gas-phase reaction HCl + SiH(OSiH3)3 → H2 + SiCl(OSiH3)3, second reactant: a molecular model of a hydride; surface modeled: silica by ωB97M-V//ωB97X-D3(BJ) (remark: not checked against measurements) → ΔH_rxn at 298 K -93.1 kJ/mol, reaction free energy ΔG at 100 °C and 1 bar -90.6 kJ/mol, reaction free energy ΔG at 200 °C and 1 bar -89.6 kJ/mol, reaction free energy ΔG at 300 °C and 1 bar -88.8 kJ/mol, reaction free energy ΔG at 400 °C and 1 bar -88.0 kJ/mol
gas-phase reaction CH3NH2 → CH2NH + H2 by rev-vdW-DF2//PBE0-D3(BJ) (remark: not checked against measurements) → enthalpy of reaction at 298 K 102.0 kJ/mol
reaction of TiI4 with SiH4 to form Ti(SiH3)I3 and HI in the gas phase by ωB97M-V//ωB97X-D3(BJ) (remark: not checked against measurements) → ΔH_rxn at 298 K 135.8 kJ/mol, reaction free energy ΔG at 100 °C and 1 bar 126.3 kJ/mol, reaction free energy ΔG at 200 °C and 1 bar 123.5 kJ/mol, reaction free energy ΔG at 300 °C and 1 bar 120.4 kJ/mol, reaction free energy ΔG at 400 °C and 1 bar 117.2 kJ/mol
gas-phase reaction Zn(C2H5)(dmap) → Zn(C2H5)(CH3) + CH3N(CH3)CH2CHO, dmap: 1-dimethylamino-2-propoxide by RPBE//PBE0-D3(BJ) (remark: not checked against measurements) → enthalpy of reaction at 298 K 78.2 kJ/mol
the gas-phase insertion SiHCl3 + SiF2 → SiHCl2SiClF2 by ωB97M-V//ωB97X-D3(BJ) → ΔH_rxn at 298 K -109.5 kJ/mol, reaction free energy ΔG at 100 °C and 1 bar -49.0 kJ/mol, reaction free energy ΔG at 200 °C and 1 bar -32.0 kJ/mol, reaction free energy ΔG at 300 °C and 1 bar -15.0 kJ/mol, reaction free energy ΔG at 400 °C and 1 bar 1.9 kJ/mol
gas-phase reaction TaI5 + H2S → TaI4(SH) + HI by ωB97M-V//PBE0-D3(BJ) (remark: not checked against measurements) → enthalpy of reaction at 298 K 12.7 kJ/mol, reaction Gibbs free energy at 298 K and 1 bar 11 kJ/mol, reaction Gibbs free energy at 500 K and 1 bar 9 kJ/mol, reaction Gibbs free energy at 700 K and 1 bar 7 kJ/mol
the gas-phase reaction WO2Br2 + SiH4 → WO2HBr + SiH3Br by ωB97M-V//PBE0-D3(BJ) (remark: not checked against measurements) → enthalpy of reaction at 298 K 42.2 kJ/mol, reaction Gibbs free energy at 298 K and 1 bar 35 kJ/mol, reaction Gibbs free energy at 500 K and 1 bar 29 kJ/mol, reaction Gibbs free energy at 700 K and 1 bar 23 kJ/mol
exchange reaction ReCl5(g) + AlH3(g) → ReHCl4(g) + AlH2Cl(g) by CCSD(T)//ωB97X-D3(BJ) (remark: not checked against measurements; strong spin-orbit coupling is left out) → ΔH_rxn at 298 K -104.0 kJ/mol
gas-phase reaction Mo(NtBu)2H(NMe2) → Mo(NtBu)2 + HNMe2 by r2SCAN-D4//PBE0-D3(BJ) (remark: not checked against measurements; a ground state's spin is unsure) → enthalpy of reaction at 298 K 278.3 kJ/mol
gas-phase reaction SiH3Br → SiH2 + HBr by CCSD(T)//PBE0-D3(BJ) → enthalpy of reaction at 298 K 307.4 kJ/mol
gas-phase reaction GaH2(NEt2) → GaH + HNEt2 by CCSD(T)//PBE0-D3(BJ) (remark: not checked against measurements) → enthalpy of reaction at 298 K 111.7 kJ/mol
gas-phase Si2H6 activation by Ir(acac)(CO)2 via oxidative addition to form Ir(SiH3)2(acac)(CO)2, acac: acetylacetonate by ωB97M-V//ωB97X-D3(BJ) (remark: this method missed its lab check on transition metals' reaction enthalpies) → ΔH_rxn at 298 K -80.2 kJ/mol, reaction free energy ΔG at 100 °C and 1 bar -22.2 kJ/mol, reaction free energy ΔG at 200 °C and 1 bar -5.9 kJ/mol, reaction free energy ΔG at 300 °C and 1 bar 10.3 kJ/mol, reaction free energy ΔG at 400 °C and 1 bar 26.5 kJ/mol
gas-phase abstraction Ni(tmeda)Cl2 + CH3 → Ni(CH3N(CH2)CH2CH2N(CH3)CH3)Cl2 + CH4, tmeda: tetramethylethylenediamine by ωB97M-V//ωB97X-D3(BJ) (remark: this method missed its lab check on transition metals' reaction enthalpies; spin-contaminated) → ΔH_rxn at 298 K -83.5 kJ/mol, reaction free energy ΔG at 100 °C and 1 bar -80.1 kJ/mol, reaction free energy ΔG at 200 °C and 1 bar -78.9 kJ/mol, reaction free energy ΔG at 300 °C and 1 bar -77.5 kJ/mol, reaction free energy ΔG at 400 °C and 1 bar -75.9 kJ/mol
the gas-phase reaction AlH2(Me-amd) → AlH(CH3NC(CH2)NCH3) + H2, Me-amd: N,N'-dimethylacetamidinate by PBE0-D3(BJ) (remark: the same calculation in ωB97M-V missed its lab check) → enthalpy of reaction at 298 K 163.1 kJ/mol, entropy change of the reaction at 298 K and 1 bar 92 J/(mol K)
gas-phase reaction Rh(allyl)3 + H2 → Rh(allyl)2H + propene by CCSD(T)//PBE0-D3(BJ) (remark: not checked against measurements) → enthalpy of reaction at 298 K 22.3 kJ/mol
gas-phase protolysis Pt(MeCp)(CH3)3 + HCl → Pt(CH3)3Cl + MeCpH, MeCpH: 1-methylcyclopentadiene by PBE0-D3(BJ)//ωB97X-D3(BJ) (remark: the same calculation in ωB97M-V missed its lab check on transition metals' reaction enthalpies) → ΔH_rxn at 298 K 43.1 kJ/mol
gas-phase reaction In(hfac) + H2O → In(OH) + Hhfac, hfac: hexafluoroacetylacetonato by ωB97M(2)//PBE0-D3(BJ) (remark: not checked against measurements) → enthalpy of reaction at 298 K 94.8 kJ/mol
gas-phase conversion of SnCl2 to Sn(NH2NH)Cl via protonolysis by N2H4 with release of HCl by CCSD(T)//ωB97X-D3(BJ) → ΔH_rxn at 298 K 66.5 kJ/mol
exchange reaction MoO2F2(g) + Al(CH3)2Cl(g) → MoO2ClF(g) + Al(CH3)2F(g) by r2SCAN-D4//ωB97X-D3(BJ) (remark: not checked against measurements) → ΔH_rxn at 298 K -21.1 kJ/mol
gas-phase reaction RuO4 → RuO2 + O2 by ωB97M-V//PBE0-D3(BJ) (remark: not checked against measurements; unsure, as CCSD(T) disagrees) → enthalpy of reaction at 298 K 194.5 kJ/mol
gas-phase ligand exchange Ru(C2H5)Cp(CO)2 + SiCl4 → RuCpCl(CO)2 + SiCl3CH2CH3 by PBE0-D3(BJ)//ωB97X-D3(BJ) (remark: not checked against measurements) → ΔH_rxn at 298 K -25.1 kJ/mol
gas-phase reaction GaEtCl2 → GaHCl2 + C2H4 by ωB97M(2)//PBE0-D3(BJ) (remark: not checked against measurements) → enthalpy of reaction at 298 K 127.6 kJ/mol
the gas-phase reaction SiH3N(C(CH3)(NCH(CH3)2))(CH(CH3)2) → SiH3N(C(CH3)(NCHCH3))(CH(CH3)2) + CH3 by r2SCAN+rVV10//PBE0-D3(BJ) (remark: not checked against measurements) → enthalpy of reaction at 298 K 276.0 kJ/mol
gas-phase reaction Al(CH3CH(CH3)O)(CH3)2 + cyclo[CH2SiH2CH2SiH2] → Al(CH2SiH2CH2SiH2CH3)(CH3CH(CH3)O)(CH3), second reactant: a molecular model of a carbosilane ring of two Si; surface modeled: a low-k organosilicate by PBE0-D3(BJ)//ωB97X-D3(BJ) (remark: not checked against measurements; the new group bends back onto the metal, which a surface may not allow) → ΔH_rxn at 298 K -120.0 kJ/mol